DFT results

Ge–O scission in Ge(OH)3-OH(aq) by HF + H3O⁺, microsolvated by 3 additional H2O, c(preassociated etchant) = 1 mol/L, associative path; ωB97M-V/C-PCM//B3LYP-D4 (remark: this method missed its lab check); Gibbs energy of the reactant complex relative to the separated reactants (25 °C) 26.0 kJ/mol; Gibbs energy of the first transition state relative to the separated reactants (Ge-F forms and 2 H transfers, 25 °C) 34.6 kJ/mol; Gibbs energy of the intermediate relative to the separated reactants (adduct, 25 °C) -5.0 kJ/mol; Gibbs energy of the second transition state relative to the separated reactants (Ge-O breaks, 25 °C) 10.0 kJ/mol; Gibbs energy of the product complex relative to the separated reactants (25 °C) 6.4 kJ/mol
indium zinc oxide (amorphous, 5 In per 1 Zn), In atom (bonded to 5 O; 2.69 Å from the defect) at interstitial H (charge -1; as a hydroxyl; nearest metals In at 2.6 Å, In at 2.6 Å, In at 2.7 Å, Zn at 2.9 Å and In at 2.9 Å); HSE06 on r2SCAN geometries (remark: such values missed their lab check, which had only other elements; a learned potential made the glass; it may ionize in a larger cell; metals trap two of the electrons, and in HSE06 such forms are almost never as stable as charge +1; includes a lasting rearrangement of the glass); quadrupole coupling C_Q of ¹¹⁵In 122 MHz
0.25 ML O(fcc)/Ir(111)-(2×2), surface Ir atom (bonded to 9 Ir, and to N of the adsorbate; 1.1 Å below the adsorbate-free surface's top heavy atom) beside intact adsorbed HNEtMe, 0.98 nm⁻² coverage; RPBE ΔSCF on r2SCAN+rVV10 geometries (remark: its lab check passed, but had no case like this); core-level Ir 4f7/2 binding energy (from the Fermi level, calibrated to one measured line) 60.48 eV; core-level Ir 4f7/2 binding-energy shift (relative to the substrate's own line) -0.33 eV
gallium nitride, As(N)–Fe(Ga) center, charge -1, spin 2, about C1 symmetry, nucleus: As with 3 Ga at 2.26 Å and 1 Fe at 2.31 Å, part of the defect, 2.31 Å from the atom with the most spin; HSE06 hybrid DFT; quadrupole coupling eQVzz/h of ⁷⁵As -38.3 MHz; field-gradient asymmetry η 0.04; net spin on the atom (in its Voronoi cell) 0.053 electrons; net s spin on the atom (in its PAW sphere) 0.012 electrons; net p spin on the atom (in its PAW sphere) 0.011 electrons; net d spin on the atom (in its PAW sphere) 0.004 electrons
an As vacancy near the interface of Al2O3 on In0.5Ga0.5As(110), 0.6 Å into the In0.5Ga0.5As from interface 1, the upper (110) face of In0.5Ga0.5As against Al2O3, at a site bonded to 1 Al + 2 Ga + 1 In; HSE06 hybrid DFT (remark: one site in one model; a metastable level; includes a wider rearrangement of the stack; not converged with the cell's size; this method missed its lab check; includes rebonding); vertical level above valence band of In0.5Ga0.5As (charge 0 to -1) 0.81 eV; relaxation energy after the vertical transition (charge 0 to -1) 0.63 eV; mass-weighted displacement ΔQ between the charge states (0/-1) 31.5 amu^½ Å
single W adatom on the Cu(111) surface alloy with 25 at.% Cr in the outermost layer; transition-state theory on RPBE with PBEsol's prefactor (remark: not checked against measurements; functionals disagree on its spin; the added element's arrangement is assumed); rate per path of hopping in the easiest direction (25 °C) 0.044 s⁻¹; rate per path of hopping in the easiest direction (100 °C) 23 s⁻¹; rate per path of hopping in the easiest direction (250 °C) 30000 s⁻¹; rate per path of hopping in the easiest direction (400 °C) 1.6e+06 s⁻¹
SiO2 on Si0.5Ge0.5(001) strained to Si, Si dangling bond (backed by two Si and one Ge, a model of the Pb1 centre) near the interface, 1.0 Å into the Si0.5Ge0.5 from interface 1, total charge 0, reaction: Si• + NH3 → Si-NH2 + H; r2SCAN+rVV10 + transition-state theory with a kT/h prefactor (remark: one path at one site in one model; the bonds that change differ from those named; the released atom ends up bonded, not free; not checked against measurements); log10 of the zero-point-corrected forward rate per second (at 125 °C) -5.9; log10 of the zero-point-corrected forward rate per second (at 400 °C) 2.0
4H-SiC [P63mc], Cl on C's site next to vanadium (V, which isn't a vacancy) on Si's site, on the quasi-cubic site of C and the quasi-cubic site of Si, net spin 3 μB at charge +1 and 2 μB at charge 0; DD-r2SCAN + one-dimensional multiphonon theory with HSE06 coupling (remark: the spin is unsure; from an extrapolated curve; near or past the s-wave limit, so it only shows fast capture; such values missed their lab check badly, and real capture can be far faster); direct multiphonon capture cross-section at 300 K (electron capture at charge +1) 8.5e-14 cm²
zirconium silicate [I41/amd], V(O)–V(O) center, charge -3, spin 1/2, about C1 symmetry, nucleus: Si with 4 O at 1.59 to 1.64 Å, 3.21 Å from the atom with the most spin; HSE06 hybrid DFT; net spin on the atom (in its Voronoi cell) 0.006 electrons; net s spin on the atom (in its PAW sphere) 0.002 electrons; net p spin on the atom (in its PAW sphere) 0.003 electrons; net d spin on the atom (in its PAW sphere) 0.001 electrons
hydrogen-covered silicon (110) surface, reaction H* + H* → H2(g) (recombinative desorption) at two top atoms that face each other across a trough (Ge-H and Ge-H), A = 1.25 nm² per surface cell; transition-state theory on rev-vdW-DF2//r2SCAN+rVV10 (remark: r2SCAN+rVV10 missed its lab check on barriers); log10 of the rate constant of crossing the barrier in s⁻¹ (400 °C) 2.0; log10 of the rate constant of crossing the barrier in s⁻¹ (600 °C) 4.9; log10 of the rate constant of crossing the barrier in s⁻¹ (800 °C) 6.8; log10 of the rate constant of crossing the barrier in s⁻¹ (1000 °C) 8.0
wurtzite GaN with 8.33% Mg and 8.33% Ti on the cation sublattice, (0001) film, in-plane biaxial strain +2%, a single quasi-random Ga40Mg4Ti4N48 configuration, best (lowest) unconstrained path found for reversing P in 48 f.u.; r2SCAN+rVV10 (remark: not checked against measurements); switching barrier 92.8 meV per formula unit
amorphous InGaZnO4 with 6.9 OH per nm², band of the Hf-O stretch of OH bonded to Ga and Hf (one mode per cell) at the reacting site after the step O-H* + HfCl4 → O-HfCl3* + HCl, 1.2 nm² cell; GGA-PBEsol (remark: such values missed their lab check in r2SCAN+rVV10; one small patch, and a learned potential made the glass; the product may have lower forms); harmonic wavenumber 450 cm-1
magnesium oxide, Pd(Mg) center, charge +1, spin 1/2, about D4h symmetry, nucleus: O with 5 Mg at 2.05 to 2.11 Å and 1 Pd at 2.21 Å, 2.21 Å from the atom with the most spin, mean of 2 alike; r2SCAN on HSE06 geometries (remark: in a test radical the isotropic part was over 25% off the all-electron value); isotropic ¹⁷O hyperfine coupling a -80.5 MHz; axial ¹⁷O hyperfine coupling b (A∥ = a + 2b) -25.9 MHz
reaction Ru(acac)2(CO)2* → Ru(CH3C(O)CHC(CH2)O)(acac)(CO)2* + H* on Ru(10-15), acac: acetylacetonate; rev-vdW-DF2 (remark: this method puts whole depositions too far uphill); reaction energy (each species adsorbed separately) -1.94 eV
θ-alumina, Hf(Al)–V(Al) center, charge -1, spin 1/2, on the Al site with 4 O at a mean 1.77 Å and the Al site with 6 O at a mean 1.93 Å, about Cs symmetry, nucleus: Al with 6 O at 1.84 to 2.05 Å, 1.89 Å from the atom with the most spin, mean of 2 alike; HSE06 hybrid DFT (remark: the isotropic part lacks core polarization); principal ²⁷Al hyperfine value (smallest in size) -22.0 MHz; principal ²⁷Al hyperfine value (middle in size) -25.5 MHz; principal ²⁷Al hyperfine value (largest in size) -25.7 MHz
ordered In0.25Al0.75As [P-43m], Cu(Al) center, chemically ordered alloy; HSE06 hybrid DFT (remark: this method missed its lab check on levels); zero phonon line (electron capture at charge -1) 1.17 eV; relaxation energy (electron capture at charge -1) 0.16 eV; mean phonon energy (electron capture at charge -1) 26 meV; lower bound on the Huang Rhys factor (electron capture at charge -1) 6.3; classical barrier to nonradiative capture (electron capture at charge -1) 1.57 eV; emission peak if radiative (electron capture at charge -1) 1.01 eV
bare anatase-phase TiO2 (101) substrate, surface Ti atom (bonded to 5 O, and to Cl of the adsorbate; 0.8 Å below the adsorbate-free surface's top heavy atom) beside intact adsorbed Cl2, 0.86 nm⁻² coverage; PBEsol ΔSCF on r2SCAN+rVV10 geometries (remark: its lab check passed, but had no case like this; its calibration, in a metal, may not carry over; less sure for a transition metal in a compound); core-level Ti 2p3/2 binding energy (from the vacuum level of the adsorbate-free surface, calibrated to one measured line) 462.88 eV
Ti–N bond scission in TiF3-NHTi(OH)3 (oxidized Ti nitride surface cluster) by aqueous H2O2 with retention of the O–O bond, 3 added explicit waters, c(etchant) = 1 mol/L, via initial addition of the new group to the metal; r2SCAN-D4/SMD//B3LYP-D4 (remark: this method missed its lab check; includes the metal's uptake of water; the metal may hold too few waters; forms with a further bridge, which can be much lower, were left out); Gibbs energy of the reactant complex relative to the separated reactants (25 °C) -86.6 kJ/mol; Gibbs energy of the first transition state relative to the separated reactants (Ti-O forms, 25 °C) -57.7 kJ/mol; Gibbs energy of the first intermediate relative to the separated reactants (with the bond whole and a new group other than water on the metal, 25 °C) -75.1 kJ/mol; Gibbs energy of the second transition state relative to the separated reactants (H transfer, 25 °C) -82.8 kJ/mol; Gibbs energy of the second intermediate relative to the separated reactants (with the bond whole and a new group other than water on the metal, 25 °C) -94.7 kJ/mol; Gibbs energy of the third transition state relative to the separated reactants (H transfer, 25 °C) -93.6 kJ/mol
the second transition state in the aqueous cleavage of the Si-N bond of SiF3-N(CH3)SiH3 (a cluster model of SiCN) by water, 3 further explicit waters, in pure water, associative path; at this point: H transfer; ωB97M-V/SMD//B3LYP-D4; Si-N Wiberg bond order (bond to the leaving group) 0.74; intrinsic atomic orbital charge on the central Si 1.93 e; intrinsic atomic orbital charge on the leaving N -1.03 e
reaction Mo(CH2CHCH2)Cp(CO)2* + O* → Mo(cyclo[CCHCHCHCH])(CH2CHCH2)(CO)2* + OH* on Mo(111); optB88-vdW//rev-vdW-DF2 (remark: this method puts whole depositions too far uphill); reaction energy (each species adsorbed separately) 0.48 eV
a free-standing (0001) film of 7 cation layers cut from wurtzite (P63mc) AlN, 2×2 cell, with 3 × (OH⁻ added on the positive face and H⁺ added on the negative face), doped with 1 Sc for Al per 33 Å² cell, dopants in the outermost cation layer at the polarization's negative face; r2SCAN+rVV10 (remark: not checked against measurements); mean effective coordination number of Sc 3.9; mean bond length of Sc 2.012 Å; mean Bader charge of Sc 1.86 e; mean change in the bond vectors far from the dopants 0.00 Å
an extra F atom in amorphous Ti42C17N41, in one cell, at the highest saddle of the easiest endless path, with nearby atoms Ti 1.99, Ti 2.03, Ti 2.50 Å away; r2SCAN meta-GGA (remark: a learned potential made the glass); Bader charge of F -0.77 e; rough partial volume of F 13.7 Å³; largest displacement of a host atom (one of C) 0.68 Å
reaction Al(hfac)(CH3)2* → Al(hfac)(CH3)* + CH3* on Rh(111), hfac: hexafluoroacetylacetonate; harmonic transition-state theory on optB88-vdW//rev-vdW-DF2 (remark: the same calculation in rev-vdW-DF2 missed its lab check on barriers; a bond is so stretched that an adsorbate may be little more than its pieces); log10 of the forward rate constant in s⁻¹ (200 °C) 11.9; log10 of the forward rate constant in s⁻¹ (300 °C) 12.1; log10 of the forward rate constant in s⁻¹ (400 °C) 12.3
wz-ZnO with Al and compensating vacancies on 4.17% and 2.08% of the cation lattice sites, respectively, zero stress, single Zn45Al2O48 SQS, lowest-energy unconstrained switching path found, 48 f.u. reversed; r2SCAN meta-GGA (remark: not checked against measurements); switching barrier 47.7 meV per formula unit